Calculated properties

Calculations on Zr2AtBr5 (Amm2) with r²SCAN+rVV10 yield an average partial charge on zirconium by Bader partitioning of 1.80 e, an average partial charge on astatine by Bader partitioning of -0.47 e and an average partial charge on bromine by Bader partitioning of -0.63 e. With r²SCAN+rVV10 shifted to the HSE06 gap, we obtain for KOsCl6 (C2/c) a n (λ = 589 nm, E at 6° to c) of 2.26, a real part of the refractive index for E ∥ b at 589 nm of 2.38 and an index of refraction at 589 nm approximately perpendicular to the bc-plane of 2.49. With r²SCAN+rVV10, we obtain for cesium actinium neptunium telluride (Cs3Ac2NpTe6) (C2/m) a saturation magnetization of 0.088 T. With r²SCAN+rVV10, we obtain for KCeAuS3 (Cmcm) an average QTAIM atomic volume of K of 20.7 Å³, an average QTAIM atomic volume of Ce of 18.1 Å³, an average QTAIM atomic volume of Au of 22.7 Å³ and an average QTAIM atomic volume of S of 28.5 Å³. With r2SCAN, we obtain for LaNiPdSbAs (P4/nmm) a maximum ρλ over the transport axes of 44.3 ×10⁻¹⁶ Ω m². Calculations on gold bismuth antimonide (Au3BiSb) (P-1) with r2SCAN yield a plasma frequency ωp of 5.06 eV, a square root of the mean-square Fermi velocity of 7.49 ×10⁵ m/s, a ρλ of 15.4 ×10⁻¹⁶ Ω m², a minimum plasma frequency of 4.77 eV, a maximum Drude plasma frequency of 5.51 eV and a resistivity scaling figure of merit ρλ for the best axis of 13.7 ×10⁻¹⁶ Ω m². Calculations on Sr4Ti3IrO12 (P4/m) with r2SCAN yield a magnetization M of 0.00 μ_B/atom. With r2SCAN, we obtain for intermetallic Sc4FeAg3 (P4/mmm) a volume of 19.1 Å³/atom. Calculations on C32H28Cu2N4O12 (P-1) with r²SCAN+rVV10 yield an energy above the ground-state hull of 212 meV atom⁻¹, a crystal binding energy relative to isolated atoms of 5.12 eV per atom and a volumetric mass density of 1.78 g/cm^3. Calculations on InMoSbO6 (P4_2nm) with r²SCAN shifted to the HSE06 gap yield a static refractive index n(0) of 2.20, a high-frequency dielectric constant of 4.83, a RI at 589 nm of 2.72, a birefringence Δn at long wavelengths of 0.162, a birefringence at a wavelength of 589 nm of 0.624 and a photon energy hν at the 1 per micron onset of direct absorption of 2.03 eV. Calculations on rubidium actinium neptunium sulfide (Rb3Ac2NpS6) (C2/m) with r²SCAN+rVV10 yield a spacing between the uppermost valence band and the next one of like spin of 0.00 eV. Calculations on gadolinium vanadium oxide (Gd2V2O7) (Fd-3m) with r²SCAN+U yield a zz component of the Gd electric-field-gradient tensor in its principal axis system of -27.5 ×10²¹ V/m², an EFG asymmetry (Gd) of 0.03, a magnitude of e²qQ/h at the Gd site of 846 MHz, a max. NQR freq. (Gd) of 423 MHz, a zz component of the V electric-field-gradient tensor in its principal axis system of -8.06 ×10²¹ V/m² and an EFG asymmetry (V) of 0.15. With r2SCAN, we obtain for silver gold telluride (AgAuTe2) (P4/mmm) an interband imaginary permittivity ε″ at 0.5 eV of 52, an interband imaginary permittivity ε″ at 0.75 eV of 40, an interband imaginary permittivity ε″ at 1 eV of 13, an interband imaginary permittivity ε″ at 1.25 eV of 5.6, an interband imaginary permittivity ε″ at 1.5 eV of 2.9 and an interband imaginary permittivity ε″ at 2 eV of 4.1. With r2SCAN, we obtain for intermetallic Ta2NbW5 (I4/mmm) an interband imaginary permittivity ε″ at 3 eV of 19 and an interband imaginary permittivity ε″ at 5 eV of 21. With r2SCAN, we obtain for the 119Sn Mössbauer spectrum of Ti3Pd4Sn2 (P-3m1) a Sn Mössbauer shift δ (w.r.t. CaSnO3 or SnO2) of 1.34 mm/s, a quadrupole splitting ΔEQ of Sn of 0.44 mm/s, a zz component of the Sn electric-field-gradient tensor in its principal axis system of -5.33 ×10²¹ V/m² and an EFG asymmetry (Sn) of 0.00. With r²SCAN+rVV10 shifted to the HSE06 gap, we obtain for Pb2CdO2I2 (C2/m) a photon energy hν at the 1 per micron onset of direct absorption of 3.27 eV, a computed excess of the optical onset over the energy gap of 0.24 eV, a photon energy hν at the 10 per micron onset of direct absorption of 3.78 eV, a direct-transition absorption coefficient α(589 nm) of 0.00 per μm and a photovoltaic efficiency limit of a 0.5 μm film from direct optical transitions of 2.1 %.